Crystal, Space group, System, Method, EA [eV]
Ba2NiTeO6, R-3m, "(01-12) surface, top layer Ba, then O, from the bulk band edges", r2SCAN+U, 1.35
half-Heusler TiRhSb, F-43m, "(1 0 0) surface, top layer Rh, then TiSb, from the bulk band edges", HSE06, 3.11
hexagonal GeSb2Te4, R-3m, "(10-110) surface, top layer Te, then Sb, from the bulk band edges", r2SCAN+rVV10, 4.12
bismuth indium telluride BiInTe, Pnma, "(1 0 0) surface, top layer InTe, then Bi, from the bulk band edges", HSE06, 4.46
PtB2S4O16, P-1, "(-1 1 1) surface, top layer O, then BO, from the bulk band edges", r2SCAN+rVV10, 4.51
magnesium cadmium telluride MgCd4Te5, R3m, "(11-20) surface, top layer MgCd4Te5, then MgCd4Te5, from the bulk band edges", r2SCAN+rVV10, 4.19
gadolinium scandium sulfide GdScS3, Pnma, "(1 2 1) surface, top layer S, then 2 S, S and S, from the bulk band edges", HSE06, 3.87
GeVO4, I41md, "(310) surface, ending in 2 O over 2 O, GeV and 2 O, from the bulk band edges", r2SCAN+U, 5.65
LaZnB5O10, P21/c, "(001) surface, ending in BO (out of BO2) over O (out of BO2) and B, from the bulk band edges", r²SCAN, 1.91
NiAl2O4, P4122, "(001) surface, ending in half a plane of Al over NiAlO4, from the bulk band edges", r2SCAN+U, 2.01
ZnBeSi2N4, I-4, "(1 0 2) surface, top layer ZnBeSi2N3, then N, from the bulk band edges", r²SCAN, 2.56
CrO2F2, P2_1/c, "(1 0 -1) surface, top layer O, then F, from the bulk band edges", r2SCAN+rVV10, 6.32
Ba2ZnGe2OS6, P-42_1m, "(2 0 1) surface, top layer S, then S, S and Ge, from the bulk band edges", r²SCAN, 3.82
bismuth scandium oxide BiScO4, P2/c, "(0 1 0) surface, top layer 2 O, then Sc, from the bulk band edges", HSE06, 5.77
magnesium beryllium tin phosphide MgBeSn2P4, I-4, "(1 1 0) surface, top layer P, then MgSn, from the bulk band edges", HSE06, 3.56
orthorhombic Y2TiO5, -, "(2 1 0) surface, top layer 4 O, then O, from the bulk band edges", HSE06, 2.12